Calculations on the gas-phase reaction BBr3 + PH3 → BBr2PH2 + HBr with ωB97X-D3(BJ) yield a S(TS) − S(separated reactants) at 298 K and 1 bar on the singlet spin surface of -135.1 J/(mol K) and a ZPE(TS) − ΣZPE(isolated reactants) for the singlet path of -2.2 kJ mol⁻¹.
Calculations on the gas-phase abstraction Co(acac)2 + OH → Co(CH3C(O)CHC(CH2)O)(acac) + H2O (acac: acetylacetonate) with ωB97X-D3(BJ) yield an activation entropy at 298 K and 1 bar (from separated reactants, quintet path) of -130.1 J/(mol K) and a zero-point contribution to the activation enthalpy (from separated reactants, quintet path) of -5.4 kJ/mol.